1. AlN(101̄0) (clean surface), surface Al atom (bonded to 3 N, and to Cl of the adsorbate; 0.1 Å below the adsorbate-free surface's top heavy atom) beside reacted SiCl4 (split into Cl3Si (on Al and N) and Cl (on Al)), adsorption density 1.08 nm⁻²: r2SCAN+rVV10 (remark: other products may be lower) min. Al-N bond distance 1.76 Å, longest Al–N bond 1.87 Å, d(Al–Cl_ads) 2.30 Å